compound & symmetry & case & theory & remark & result \\
\hline
3R-S₂W & - & [112̄0]–[0001] shear strain: +6.75% & HSE06+D3 & - & softest optical mode frequency at q = 0 (negative if unstable) 308.3 cm⁻¹ \\
In3AlNP3 & Cm & +1.8% shear strain between [001] and [010] & MACE-MPA-0 (machine-learned potential) & - & softest optical mode frequency at q = 0 (negative if unstable) 57.74 cm⁻¹ \\
orthorhombic MoTa₇ & Cmmm, orthorhombic & -0.8% biaxial strain parallel to (010) & EAM (force field) & - & softest optical mode frequency at q = 0 (negative if unstable) 84.22 cm⁻¹ \\
orthorhombic Cd₂S₃SeZn₂ & Cmm2, orthorhombic & under uniaxial strain of +2.4% in the [010] direction & PBEsol & - & softest optical mode frequency at q = 0 (negative if unstable) 51.99 cm⁻¹ \\
tetragonal CuScTe₂ & P4̄2₁m, tetragonal & - & r²SCAN+D3(BJ) & - & softest optical mode frequency at q = 0 (negative if unstable) 51.97 cm⁻¹ \\
MgIr2Ga & Fm-3m & - & HSE12 & - & softest optical mode frequency at q = 0 (negative if unstable) 159.5 cm⁻¹ \\
tetragonal Ag₂AuPt & P4mm, tetragonal & - & PBEsol & - & softest optical mode frequency at q = 0 (negative if unstable) 72.48 cm⁻¹; 300 K lattice-scattering resistivity in the basal plane 3.462 micro-ohm cm; phonon contribution to the c-axis resistivity at room temperature 3.916 micro-ohm cm; e-ph coupling constant 0.163; electron mean free path at room temperature 27.82 nm \\
W3MoS3Se5 & P3m1 & - & GFN1-xTB (tight binding) & doubtful: it relaxed to a cell whose proportions differ from the given one's by over 8% & softest optical mode frequency at q = 0 (negative if unstable) 15.38 cm⁻¹ \\